DFT results

Fe2Ni3Zn in No. 47, neutral Zn-on-Ni antisite (Zn_Ni) (next to 8 Fe and 4 Ni), relative to the pure elements, supercell of 36 atoms by MACE-MPA-0 (machine-learned potential) => formation enthalpy 0.21 eV
CuLaSb2 in No. 129, neutral Cu-on-Sb antisite (Cu_Sb) (4-fold site), relative to the pure elements, supercell of 32 atoms by AM05 (remark: doubtful: it includes the strain energy of another functional's geometry) => formation enthalpy 2.12 eV
Ta in No. 229, neutral vacancy (V_Ta), relative to the pure elements, supercell of 32 atoms by PBE => formation enthalpy 2.91 eV [observed: Ta (bcc, Im-3m): vacancy formation energy = 3.1 eV (quenched resistivity)]
In4Sb3As in P-43m, neutral In interstitial, 32-atom cell, from the pure elements by PBEsol (remark: doubtful) => formation enthalpy 0.99 eV
OS3Zn4 in No. 215, neutral O vacancy (V_O), relative to the pure elements, supercell of 32 atoms by PBE => formation enthalpy 4.06 eV
Ge5Si in No. 4, neutral Ge-on-Si antisite (Ge_Si), in the germanium-rich limit, using a cell of 24 atoms by revPBE => formation enthalpy 0.06 eV
ordered Hf0.75Zr0.25O2 in No. 25, neutral O vacancy (V_O) (site 6 of 6), relative to the pure elements, supercell of 24 atoms by MACE-MPA-0 (machine-learned potential) => formation enthalpy 5.92 eV
Mo4S4SeTe3 in No. 156, neutral Te vacancy (V_Te) (site 2 of 3), relative to the pure elements, supercell of 36 atoms by r2SCAN+D3(BJ) => formation enthalpy 1.73 eV
InGa3Se4 in P21/m, neutral Ga vacancy (site 2 of 3), 32-atom cell, from the pure elements by MACE-MPA-0+D3(BJ) (machine-learned potential) => formation enthalpy 2.61 eV
AsGaInP in No. 160, neutral P vacancy (V_P), relative to the pure elements, supercell of 28 atoms by PBE => formation enthalpy 2.39 eV
Cd3MgSe4 in R-3m, neutral Se vacancy (next to 6 Cd), 32-atom cell, from the pure elements by SevenNet-l3i5 (machine-learned potential) => formation enthalpy 1.57 eV
Nb2AlC MAX phase in P63/mmc, neutral C interstitial, under -0.75% of biaxial strain in the (0001) plane (on the ordered crystal's own axes), 32-atom cell, from the pure elements by PET-OMAD-S (machine-learned potential) => formation enthalpy 1.02 eV
Ba3CaRu2O9 in P-3m1, neutral Ba vacancy (site 2 of 2), 30-atom cell, from the pure elements by PBEsol => formation enthalpy 6.77 eV
Ge2SeSnTe2 in No. 156, neutral Ge vacancy (V_Ge) (3-fold site), relative to the pure elements, supercell of 24 atoms by LDA (remark: doubtful) => formation enthalpy 0.56 eV
AlAs3Ga5P3 in No. 1, neutral Al-on-P antisite (Al_P) (site 3 of 3), relative to the pure elements, supercell of 36 atoms by MACE-MPA-0 (machine-learned potential) => formation enthalpy 1.84 eV
CoCu5 in No. 166, neutral Co vacancy (V_Co), in the copper-rich limit, using a cell of 24 atoms by PET-OMat-S (machine-learned potential) => formation enthalpy 2.56 eV
Sn2Mo2SSe7 in P3m1, neutral Se vacancy (site 2 of 7), 36-atom cell, from the pure elements by vdW-DF-C09 (remark: doubtful: it includes the strain energy of another functional's geometry) => formation enthalpy 2.81 eV
InGa3As2Sb2 in P3m1, neutral Sb-on-As antisite (next to 3 Ga and 1 In), under +1.6% of biaxial strain in the (0001) plane, 32-atom cell, from the pure elements by PW91 (remark: doubtful: it includes the strain energy of another functional's geometry) => formation enthalpy 0.12 eV
ordered Hf0.5Zr0.5 in No. 187, neutral Zr vacancy (V_Zr), in the zirconium-rich limit, using a cell of 36 atoms by PBE => formation enthalpy 2.12 eV
CuO in P42/mmc, neutral O interstitial, 32-atom cell, Cu-rich by PBE => formation enthalpy 2.95 eV
ordered InP0.8Sb0.2 in No. 82, neutral In vacancy (V_In) (next to 4 P), relative to the pure elements, supercell of 30 atoms by MACE-MPA-0+D3(BJ) (machine-learned potential) => formation enthalpy 2.73 eV
zinc-blende GaSb in No. 216, neutral Ga-on-Sb antisite (Ga_Sb), in the antimony-rich limit, using a cell of 32 atoms by rVV10 (remark: doubtful: it includes the strain energy of another functional's geometry) => formation enthalpy 0.70 eV
InGaSb2 in P-4m2, neutral Sb vacancy (next to 4 In), 24-atom cell, from the pure elements by r2SCAN (remark: doubtful: it includes the strain energy of another functional's geometry) => formation enthalpy 2.53 eV
SnGeO4 in Cmmm, neutral O interstitial, 24-atom cell, from the pure elements by MACE-MPA-0 (machine-learned potential) => formation enthalpy 2.14 eV
perovskite KMgF3 in Pm-3m, neutral K vacancy, 40-atom cell, from the pure elements by PBE+D3 (remark: doubtful: it includes the strain energy of another functional's geometry) => formation enthalpy 7.10 eV
GeSi2 in No. 44, neutral Si vacancy (V_Si) (next to 2 Ge and 2 Si), in the germanium-rich limit, using a cell of 30 atoms by SevenNet-0 (machine-learned potential) => formation enthalpy 1.87 eV
ordered Mg0.5Zn0.5O in No. 156, neutral Zn vacancy (V_Zn) (site 1 of 3), relative to the pure elements, supercell of 36 atoms by PBEsol => formation enthalpy 5.68 eV
wurtzite SZn, neutral S vacancy (V_S), (0001) biaxial strain ε = -0.5%, 36-atom cell, Zn-rich limit by PBE => formation enthalpy 1.92 eV
AlGaPSb in No. 25, neutral Sb vacancy (V_Sb), relative to the pure elements, supercell of 32 atoms by PBE => formation enthalpy 2.02 eV
GeSb2SeTe3, neutral Te vacancy (V_Te) (next to 3 Ge) in a sheet, relative to the pure elements, supercell of 28 atoms by LDA (remark: doubtful) => formation enthalpy 1.68 eV
CdNiTi in No. 189, neutral Ni vacancy (V_Ni) (next to 3 Cd, 2 Ni and 6 Ti), relative to the pure elements, supercell of 27 atoms by LDA (remark: doubtful: it includes the strain energy of another functional's geometry) => formation enthalpy 1.97 eV
Bi2Pb2Te5 in No. 164, neutral Te-on-Bi antisite (Te_Bi), relative to the pure elements, supercell of 36 atoms by LDA (remark: doubtful: it includes the strain energy of another functional's geometry) => formation enthalpy 1.07 eV